With r2SCAN, we obtain for Ca5ScAu6 (Cmmm) an electrons per atom (filled shells, Sc 3d) of 2.0, a band centre from the Fermi level (filled shells, Sc 3d) of -2.15 eV, an electrons per atom (filled shells, Au 5d) of 9.8 and a band centre from the Fermi level (filled shells, Au 5d) of -4.79 eV. With r2SCAN, we obtain for Zn$_{2}$PtMg (Fm$\bar{3}$m) a nearest neighbours (Mg–Zn) of 2.68 Å and a nearest neighbours (Pt–Zn) of 2.68 Å. With r²SCAN+rVV10, we obtain for HgCs$_{2}$Br (Cmcm) a reflectance (450 nm) of 7 %, a reflectance (550 nm) of 10 %, a reflectance (633 nm) of 16 % and a reflectance (650 nm) of 17 %. With r2SCAN, we obtain for AuPt$_{3}$Pd$_{2}$ (C2/m) a states at the Fermi level per eV per atom of its element (Pd 4d) of 1.33, a states at the Fermi level per eV per atom of its element (Pt 5d) of 1.87 and a states at the Fermi level per eV per atom of its element (Au 5d) of 0.44. Calculations on C$_{14}$H$_{8}$Cl$_{2}$FeN$_{5}$S$_{2}$ (P$\bar{1}$) with r²SCAN+rVV10 yield a nearest neighbours (C–H) of 1.08 Å, a nearest neighbours (C–N) of 1.30 Å, a nearest neighbours (C–C) of 1.36 Å, a nearest neighbours (C–S) of 1.71 Å, a nearest neighbours (Fe–N) of 2.03 Å and a nearest neighbours (Fe–Cl) of 2.22 Å. Calculations on SmYS2Br2 (Pmm2) with r²SCAN+rVV10 yield a nearest neighbours (Y–S) of 2.74 Å, a nearest neighbours (Sm–S) of 2.75 Å, a nearest neighbours (Y–Br) of 2.82 Å and a nearest neighbours (Sm–Br) of 2.86 Å. Calculations on Zn$_{4}$AuAg (C2/m) with r2SCAN yield a theoretical band gap with spin-orbit coupling of 0.00 eV. With r2SCAN, we obtain for Pd$_{2}$USi$_{2}$ (I4/mmm) a unscreened plasma energy of free electrons of 2.99 eV, a least unscreened plasma energy over polarisations of 2.68 eV, a lowest plasmon of 15.91 eV, a plasmonic quality −ε1/ε2 at 633 nm of 0.18, a sunlight absorbed by an opaque piece of 44 % and a daylight through a 10 nm film of 33 %. Calculations on Ag$_{2}$IrLa$_{8}$ (C2/m) with r2SCAN yield a net moment of 0.07 μB/atom. Calculations on DyPmO$_{2}$Se (P2$_{1}$/m) with r²SCAN shifted to the HSE06 gap yield a refractive index at long wavelengths of 2.22, an electronic permittivity of 4.94, a refractive index at 589 nm of 2.31, a birefringence at long wavelengths of 0.122, a birefringence at 589 nm of 0.151 and a Abbe number of 20. With r2SCAN, we obtain for the 99Ru Mössbauer spectrum of Ga$_{2}$PdRu (P4/mmm) an isomer shift against Ru metal (Ru) of -0.69 mm/s, a quadrupole coupling (Ru) of 0.05 mm/s, a field gradient Vzz (Ru) of 0.59 ×10²¹ V/m² and a field gradient's asymmetry (Ru) of 0.00. With r²SCAN+U, we obtain for MgScMoO4 (Imma) a distance to the next valence band of its spin of 0.00 eV.